First-principles data

HSEsol gives a sheet of Bi1 In1 Sn1 Te4 (+2% uniaxial strain along the shortest lattice vector) (remark: doubtful) an electron affinity of 4.33 eV.

HSE06@PBE gives a sheet of InS an electron affinity of 4.29 eV.

GGA-PBEsol predicts that a sheet of stannous selenide (+6% in-plane biaxial strain) has an electron affinity of 3.78 eV.

HSE predicts that a sheet of Np1 O5 S1 has an electron affinity of 5.31 eV.

LDA+U+SOC gives a sheet of plutonium(III) iodide an electron affinity of 4.16 eV.

HSE predicts that a sheet of Hf1 Se8 Sn3 has an electron affinity of 5.67 eV.

rSCAN predicts that a sheet of In2 Se1 Te1 (remark: doubtful) has an electron affinity of 4.48 eV.

DFT-LDA predicts that a sheet of Hf1 S1 Se1 (remark: doubtful) has an electron affinity of 5.84 eV.

HSE06@PBE predicts that a sheet of stannic sulfide (+3% in-plane biaxial strain) has an electron affinity of 5.08 eV.

DFT-LDA predicts that a sheet of anhydrous magnesium chloride (-0.5% in-plane biaxial strain) has an electron affinity of 2.24 eV.

DFT-LDA gives a sheet of Ge2 Se1 Te1 (-0.75% in-plane biaxial strain) (remark: doubtful) an electron affinity of 3.75 eV.

vdW-DF predicts that a sheet of InSbSiTe4 (remark: doubtful) has an electron affinity of 4.22 eV.

PBEsol+D3 gives a sheet of diantimony trisulfide (+0.8% uniaxial strain along the shortest lattice vector) an electron affinity of 4.32 eV.

GGA-PBEsol predicts that a sheet of Hf4 Se10 Zr1 (+1.5% in-plane biaxial strain) has an electron affinity of 5.03 eV.

r²SCAN gives a sheet of B2NSb an electron affinity of 4.34 eV.

PBEsol+D3(BJ) predicts that a sheet of Sn2GeSe6 (+0.5% biaxial strain in its plane) has an electron affinity of 5.42 eV.